{"formula": "Mg adatom on Au(111)", "xc": "transition-state theory on PBEsol with r²SCAN+rVV10's prefactor", "remark": "the same calculation in r2SCAN+rVV10 missed its lab check on barriers; the prefactor is assumed, and may be tenfold off", "exchange rate per path with a surface atom at 25 °C [s⁻¹]": 0.15, "exchange rate per path with a surface atom at 100 °C [s⁻¹]": 70, "exchange rate per path with a surface atom at 250 °C [s⁻¹]": 78000, "exchange rate per path with a surface atom at 400 °C [s⁻¹]": 3.8e+06}
{"formula": "initially bare α-MoO3(010), after replacing 3.1 O per nm² by S", "case": "reaction O(surface) + 1/2 S2(g) → S(surface) + 1/2 O2(g), surface unit cell of 1.29 nm²", "xc": "HSE06//r²SCAN+rVV10", "remark": "not checked against measurements; the slab may be too thin", "mean energy of reaction for building up this coverage from zero [eV]": 1.61}
{"formula": "interstitial Cl in non-crystalline In-Zn oxide of metal ratio In:Zn = 5:1", "xc": "DD-PBE0", "remark": "a learned potential made the glass; not checked against measurements; a lower hop is often missed; one hop doesn't show how mobile it is", "standard deviation across sites of the lowest single-hop activation energy of Cl, charge -1 [eV]": 0.75}
{"formula": "Ta(NtBu)(NEt2)3 adsorbed on bare GaN(10-10)", "case": "coverage 0.55 per nm², intact", "xc": "r²SCAN+rVV10", "remark": "not checked against measurements; partly dissociated, with a bond stretched by over 18%", "electronic adsorption energy ΔE_ads, exothermic negative [eV]": -3.69}
{"formula": "interstitial oxygen near the interfaces of SiO2 on the polar basal faces of 4H-SiC", "case": "2.2 Å into the 4H-SiC from interface 2, the C face, (000-1), of 4H-SiC against SiO2, bonded to 3 Si at charge +2, bonded to 1 C + 2 Si at charge -2", "xc": "HSE06", "remark": "one site in one model; involves a charge that breaks a bond of the interface's own; this method missed its lab check", "effective correlation energy U_eff at charge state -1 [eV]": -0.02}
{"formula": "O interstitial near the interface between Al2O3 and Ga-terminated GaAs(001)", "case": "0.5 Å into the GaAs from interface 2, the lower cation-terminated (001) face of GaAs against Al2O3, bonded to 1 As + 1 Ga at charge 0, bonded to 1 Al + 2 Ga at charge -2", "xc": "r2SCAN", "remark": "one site in one model; its depth differs with its charge; the same calculation in HSE06 missed its lab check", "effective correlation energy U_eff at charge state -1 [eV]": -1.36}
{"formula": "bixbyite In2O3", "sg": "Ia-3", "case": "N on O's site next to a vacancy of In, charge 0, spin 1, on the In site with 6 O at a mean 2.19 Å, about C1 symmetry, nucleus: In with 5 O at 2.12 to 2.16 Å, 3.42 Å from the atom with the most spin", "xc": "HSE06", "remark": "the isotropic part lacks core polarization", "indium-115 isotropic HFC constant [MHz]": 24.7, "¹¹⁵In anisotropic HF coupling A_aniso (A∥ = A_iso + 2A_aniso) [MHz]": 3.18}
{"formula": "α-quartz GeO2", "sg": "P3121", "case": "P on Ge's site next to Y on Ge's site, charge +1, spin 1/2, about C1 symmetry, nucleus: O with 1 Ge at 1.71 Å and 1 Y at 2.06 Å, 2.87 Å from the atom with the most spin", "xc": "r²SCAN on HSE06 geometries", "remark": "a lower, rearranged state exists", "¹⁷O quadrupolar coupling constant CQ [MHz]": -5.31, "spin density integrated over the atom's Voronoi cell [electrons]": 0.083}
{"formula": "[Ce(C6H5O7)(OH)(H2O)4]⁻(aq)", "case": "distorted dodecahedral, doublet, ligand bound by 1 alcohol OH and 2 carboxyl O, protonated at coordinated alcohol O; ligand, in any protonation state: citrate", "xc": "ωB97M-V/SMD//B3LYP-D4 with no outer waters", "IAO partial charge of Ce [e]": 1.38, "IAO charge on the 2-hydroxypropane-1,2,3-tricarboxylate ligand [e]": -2.27, "mean q_IAO per H₂O ligand [e]": 0.11, "IAO partial charge of the OH ligand [e]": -0.53, "maximum hydrogen IAO charge [e]": 0.427, "spin density condensed to the cerium atom": 1.01}
{"formula": "non-crystalline In-Ga oxide of metal composition In:Ga = 1:2", "case": "Ga atom (neighbours O at 1.79, 1.86, 1.87 and 1.91 Å; nearest metal Ga at 3.20 Å; 2.1 Å from the defect) at an O vacancy (charge +2; the missing O was bonded to 3 Ga; nearest metals Ga at 1.9 Å, Ga at 2.1 Å, Ga at 2.4 Å, Ga at 3.1 Å and In at 3.3 Å)", "xc": "LAK on r²SCAN geometries", "remark": "such values missed their lab check; a learned potential made the glass", "⁷¹Ga NMR quadrupolar coupling parameter C_Q [MHz]": -15.4, "quadrupole asymmetry parameter η": 0.32}
{"formula": "clean Rh(111) single-crystal surface", "case": "ordered monolayer of the carboxylic acid C8H8O2 (R-COOH → RCOO* + ½ H2, R = benzyl)", "xc": "BEEF-vdW on rev-vdW-DF2 geometries", "remark": "not checked against measurements; a small difference, which magnifies errors", "ΔE_rxn per additional molecule for a coverage change from 3.22 to 4.02 nm⁻² (exothermic if negative) [eV]": -0.5, "ΔE_rxn per additional molecule for a coverage change from 4.02 to 4.60 nm⁻² (exothermic if negative) [eV]": 1.0}
{"formula": "non-crystalline Ga-Zn oxide of metal composition Ga:Zn = 2:1", "case": "Ga atom (with a share of the trapped electrons; neighbours O at 1.88, 1.94, 2.11 and 2.24 Å; nearest metal Ga at 2.46 Å; 1.87 Å from the defect) at an O vacancy (charge 0; the missing O was bonded to 3 Ga; nearest metals Ga at 1.5 Å, Ga at 1.9 Å, Ga at 2.2 Å, Ga at 3.1 Å and Zn at 3.4 Å)", "xc": "HSE06 ΔSCF on r²SCAN geometries", "remark": "not checked against measurements; a learned potential made the glass; includes a lasting rearrangement of the glass", "ΔBE(Ga 2p) relative to the Ga mean in the defect-free film [eV]": -0.47}
{"formula": "monoclinic HfO2", "sg": "P21/c", "case": "interstitial Ir, charge +2, spin 1/2, about Ci symmetry, nucleus: Hf with 7 O at 2.02 to 2.29 Å, 4.73 Å from the atom with the most spin, mean of 2 alike", "xc": "DD-PBE0 on HSE06 geometries", "remark": "hardly checked against measurements for such a metal; the isotropic part lacks core polarization", "isotropic hyperfine coupling constant of ¹⁷⁷Hf [MHz]": 8.80, "¹⁷⁷Hf anisotropic hyperfine parameter b (A∥ = a + 2b) [MHz]": 1.44}
{"formula": "reaction Si2Cl6* → 2 SiCl3* on Si-terminated tetragonal MoSi2(112) precovered with 3.2 N(CH3)2 per nm²", "case": "1.24 nm² surface supercell", "xc": "harmonic transition-state theory on RPBE//rev-vdW-DF2", "remark": "DFT didn't follow the whole path; may be too fast, as any rise to the separated fragments isn't counted; further bonds break past the saddle; the reactant is unbound in this method, so this means little", "log10(k1/s⁻¹), forward step, T = 200 °C": -29.6, "log10(k1/s⁻¹), forward step, T = 300 °C": -22.5, "log10(k1/s⁻¹), forward step, T = 400 °C": -17.4}
{"formula": "non-crystalline In-Ga oxide of metal composition In:Ga = 3:1", "case": "O atom (bonded to 4 In; 3.65 Å from the defect) at an O vacancy (charge +2; the missing O was bonded to 4 In; nearest metals In at 2.1 Å, In at 2.2 Å, In at 2.4 Å, In at 2.6 Å and In at 3.5 Å)", "xc": "HSE06 on r²SCAN geometries", "remark": "such values missed their lab check; a learned potential made the glass; the structure isn't a minimum in HSE06; the sign means little, as η is near 1", "¹⁷O quadrupole coupling C_Q (eQV_zz/h) [MHz]": -1.96}
{"formula": "PtAl2", "sg": "Fm-3m", "case": "C at a vacancy trap on the Al sublattice, C with 4 Al and 1 Pt neighbors, host Pt shifted to off-lattice positions", "xc": "PBEsol on rescaled r²SCAN geometries", "remark": "not checked against measurements; the lowest interstitial has a host atom off its site, which may take a high barrier to reach; in the undisturbed crystal it would dissolve less, bind to vacancies more strongly and perhaps move faster", "ZPE-uncorrected E_bind(C_i–vacancy) with attraction taken as positive [eV]": 0.54, "C–vacancy binding energy (relative to interstitial C, positive for attraction, with r2SCAN ZPE correction) [eV]": 0.52}
{"formula": "gaseous NbCl2I3", "xc": "ωB97X-D3(BJ)", "total dipole moment [D]": 0.01}
{"formula": "CH3* → CH2* + H* step on a η2-CuAl(001) slab with Al/Cu termination, Miller indices referred to axes b < c < a", "xc": "RPBE//rev-vdW-DF2", "barrier height from the adsorbed reactant to the transition state [eV]": 1.88}
{"formula": "ferroelectric Pca2_1 Hf0.5Zr0.5O2(001) film sandwiched between Zr-terminated ZrB2(0001) electrodes under short-circuit conditions", "case": "monodomain ordered-alloy ferroelectric 8 cation layers thick, AlB2-type ZrB2 constrained to its in-plane lattice, abrupt interfaces, polarization with respect to Fm-3m fluorite", "xc": "r²SCAN+rVV10", "remark": "the same calculation in HSE06 missed its lab check; the film became distorted at an interface", "n-type Schottky barrier with polarisation pointing away from the interface [eV]": 1.02, "Φn (P pointing toward the interface) [eV]": 0.31}
{"formula": "one rhenium atom on free-standing monolayer 1H-WSe2 with oxygen in place of one selenium of the upper face", "case": "adsorbed from below", "xc": "r²SCAN+rVV10", "remark": "this method missed its lab check", "out-of-plane position relative to the sheet center plane [Å]": -1.49}
{"formula": "the aqueous equilibrium [Ta(C2O4)(OH)4]⁻ ⇌ [TaO(C2O4)(OH)3]²⁻ + H⁺", "case": "ligand, in any protonation state: oxalate", "xc": "LC-ωPBE-D3(BJ)/SMD//B3LYP-D4 with no outer waters and a literature proton hydration energy", "remark": "the same calculation in ωB97M-V/SMD missed its lab check; the method's mean absolute error on like measurements is 4.1 log units", "dissociation constant (pKa, 25 °C)": 8.9}
{"formula": "antipolar ZrO2 (Pbca, No. 61) with 3.12% N occupancy of the anion positions and 1.56% of the O positions unoccupied to compensate", "case": "epitaxially matched to polar-phase (001) at +2% in-plane biaxial strain, oriented to minimize its own energy, Zr32O61N2 cell", "xc": "HSE06 on r²SCAN+rVV10 geometries", "remark": "not checked against measurements", "computed bandgap energy (counting any defect levels) [eV]": 4.53}
{"formula": "reaction MoH2(EtCp)2* + H* → MoH(EtCp)2* + H2* on Mo(110) precovered with 9.1 H per nm²", "case": "1.75 nm² surface supercell", "xc": "harmonic transition-state theory on optB88-vdW//rev-vdW-DF2", "remark": "the same calculation in rev-vdW-DF2 missed its lab check on clean surfaces' barriers; an adsorbate's ring lies on the surface, and has nearly left its metal; the barrier may be too high, as the path starts above the reactants' lowest state; may be too fast, as any rise to the separated fragments isn't counted", "log10 of the forward rate coefficient in s⁻¹ per surface site at 200 °C, for unit coverages of the reactants": -11.3, "log10 of the forward rate coefficient in s⁻¹ per surface site at 300 °C, for unit coverages of the reactants": -7.0, "log10 of the forward rate coefficient in s⁻¹ per surface site at 400 °C, for unit coverages of the reactants": -4.0}
{"formula": "gaseous IrClBr3", "case": "name: tribromochloroiridium", "xc": "G0W0@ωB97X-D3(BJ)//ωB97X-D3(BJ)", "remark": "not checked against measurements; a ground state's spin is unsure", "binding energy of the occupied level numbered 19 from the HOMO, degenerate sets counted once [eV]": 25.1}